[r2SCAN meta-GGA] Sc2CuAl (space group P4/mmm), (001) surface, ending in Al over Sc: work function = 3.89 eV
[r2SCAN meta-GGA] (10-1)-oriented Co₃Al₂Si₃ surface (space group P-1, #2), terminated by CoAl over Si: work function = 4.49 eV
[r2SCAN meta-GGA] Cr₀.₂₅Mo₀.₇₅P₄ (space group C2/c, #15), chemically disordered alloy: volume = 16.0 Å³/atom
[PBE0] m-zirconium oxide, strontium-aluminum pair (Sr_{Zr}–Al_{Zr}) (remark: the host may rearrange around Al_Zr–Sr_Zr(-1)): transition level above valence band (-1/-3) = 2.37 eV
[r2SCAN meta-GGA] (11-21)-oriented YCuAl surface (space group P-62m, #189), terminated by 2 Cu over 2 Y: work function = 3.41 eV
[HSE06 hybrid DFT] monoclinic HfO2 (space group P21/c), La on Hf's site next to Zr on Hf's site (remark: the host may rearrange around La_Hf(+2)): binding energy (positive if they attract) (Fermi level at the host's own trapped hole's level) = -0.02 eV
[r2SCAN+rVV10] (20-1)-oriented Nb₂PdS₆ surface (space group C2/m, #12), terminated by S over 2 S: work function = 5.80 eV
[r2SCAN+rVV10 with HSE06 band edges] Ag₂CdSiSe₃S (space group Cm, #8), silver-site vacancy (V_{Ag}), at the chemical potential limit most favorable to the defect: formation energy with Fermi level at valence band top (charge 0) = 0.56 eV, formation energy with Fermi level at valence band top (charge -1) = 0.67 eV
[r2SCAN meta-GGA] TiIr0.75Zn2.25 (space group Pm-3m), random alloy: mean nearest neighbour distances (Ti–Ir) = 2.68 Å, mean nearest neighbour distances (Ti–Zn) = 2.76 Å, mean nearest neighbour distances (Ir–Ir) = 2.82 Å, mean nearest neighbour distances (Ir–Zn) = 2.72 Å, mean nearest neighbour distances (Zn–Zn) = 2.74 Å
[r2SCAN+rVV10] KUBr₆ (space group Cc, #9): energy above hull = 0.0 meV/atom, cohesive energy = 3.56 eV/atom, density = 4.21 g/cm³, formation energy with spin-orbit coupling = -1.599 eV/atom
[r2SCAN meta-GGA] Co₈RhS₈ (space group Fm-3m, #225): calculated band gap = 0.00 eV
[HSE06 hybrid DFT] (11-20)-oriented delafossite SmCuO₂ surface, terminated by SmCuO₂ over SmCuO₂, from the bulk band edges (remark: 4f levels left out): ionization potential = 4.81 eV
[r2SCAN meta-GGA] Na2MgCl4 (space group Pbam), (010) surface, ending in Cl over Na, from the bulk band edges: ionization potential = 7.23 eV
[r2SCAN+rVV10 with HSE06 band edges] CdZnTe2 (space group P-4m2), Zn on Cd's site, in the growth that favours it most: formation energy with Fermi level at valence band top (charge 0) = 0.01 eV
[r2SCAN with HSE06 band edges] dibarium trisilicate (space group P2₁, #4), arsenic-for-silicon substitution (As_{Si}), 2a (0.15, 0.02, 0.39): transition level above valence band (+1/-1) = 3.59 eV, transition level below conduction band (+1/-1) = 2.69 eV
[r2SCAN+U] (10-11)-oriented TiTa₃O₆ surface (space group R-3, #148), terminated by O over O and Ta: surface energy = 0.99 J/m2
[r2SCAN meta-GGA] SnWO4 (space group Pnna), (100) surface, ending in 2 O over 2 O and W: tensile surface stress averaged over directions = -0.2 N/m
[r2SCAN meta-GGA] (100)-oriented BeCdSi₂As₄ surface (space group I-4, #82), terminated by 2 As over BeCdSi₂: surface energy = 0.70 J/m2
[r2SCAN with HSE06 band edges] LaAgOTe (space group P4/nmm, #129), vanadium-for-lanthanum substitution (remark: further charges may be stable): transition level above valence band (0/-1) = 0.90 eV, transition level below conduction band (0/-1) = 1.49 eV, transition level above valence band (-1/-2) = 2.04 eV, transition level below conduction band (-1/-2) = 0.36 eV
[DD-RSH-CAM] Bi₃In₅S₁₂ (space group C2/m, #12), tin-for-indium substitution (Sn_{In}), lattice site 4i, frac. coords [0.4, 0, 0.01]: transition level above valence band (+1/-1) = 1.70 eV, transition level below conduction band (+1/-1) = 0.53 eV
[r2SCAN meta-GGA] (010)-oriented orthorhombic diruthenium trisilicide surface, terminated by Ru over 2 Si and Ru: surface energy = 2.62 J/m2
[r2SCAN meta-GGA] c-indium sesquioxide, vacancy-molybdenum pair (V_{In}–Mo_{In}) (remark: at or just beyond a band edge in HSE06): transition level above valence band (0/-1) = 2.11 eV
[r2SCAN meta-GGA] (001)-oriented SrCu₃O₄ surface (space group Cmmm, #65), terminated by a half-occupied layer of Sr over Cu₃O₄, from the bulk band edges: electron affinity = 1.53 eV
[r2SCAN meta-GGA] (110)-oriented barium samarium niobate surface (space group Fm-3m, #225), terminated by 2 O over Ba₂SmNbO₂: outer atoms move out from slab middle (O) = -0.19 Å
[r2SCAN meta-GGA] Sc2C (space group P-3m1), (01-13) surface, ending in half a plane of Sc over half a plane of C, half a plane of Sc and Sc: outer atoms move out from slab middle (Sc) = -0.14 Å
[HSE06 hybrid DFT] diamond cubic Si (space group Fd-3m), Al on Si's site next to a vacancy of Si (remark: at or just beyond a band edge in HSE06): transition level above valence band (-2/-3) = 1.14 eV, transition level below conduction band (-2/-3) = 0.01 eV
[r2SCAN with HSE06 band edges] carbon (space group Fd-3m, #227), hydrogen in an interstitial position (Hᵢ): unpaired electrons (charge +1) = 0.00, unpaired electrons (charge 0) = 1, unpaired electrons (charge -1) = 0.00
[r2SCAN+rVV10 with HSE06 band edges] Mg2TeSe (space group I-42d), Al on Mg's site (remark: further charges may be stable): unpaired electrons (charge +1) = 0.00, unpaired electrons (charge 0) = 1
[r2SCAN+rVV10 with HSE06 band edges] BaLaAgSe₂S (space group Cmcm, #63), lanthanum-site vacancy (V_{La}) (remark: further charges may be stable): transition level above valence band (+3/+1) = 0.20 eV, transition level below conduction band (+3/+1) = 2.11 eV, transition level above valence band (+1/-1) = 0.37 eV, transition level below conduction band (+1/-1) = 1.94 eV, transition level above valence band (-2/-3) = 1.26 eV, transition level below conduction band (-2/-3) = 1.05 eV
[r2SCAN with HSE06 band edges] strontium titanium oxide (space group R-3c, #167), europium-for-strontium substitution (Eu_{Sr}) (remark: By its imaginary polar vibration the perfect crystal would distort at 0 K, and these numbers are for the undistorted form): transition level above valence band (+1/0) = 2.21 eV, transition level below conduction band (+1/0) = 1.20 eV
[HSE06 hybrid DFT] GaAl3N4 (space group P-43m), N on Al's site: transition level above valence band (-1/-2) = 4.12 eV, transition level below conduction band (-1/-2) = 0.51 eV
[r2SCAN with HSE06 band edges] Ba₄Sb₆O₁₉ (space group I23, #197), antimony-site vacancy (V_{Sb}), at the chemical potential limit most favorable to the defect: formation energy with Fermi level at valence band top (charge +1) = 7.93 eV, formation energy with Fermi level at valence band top (charge -1) = 8.91 eV, formation energy with Fermi level at valence band top (charge -3) = 12.26 eV, formation energy with Fermi level at valence band top (charge -4) = 14.60 eV, formation energy with Fermi level at valence band top (charge -5) = 17.23 eV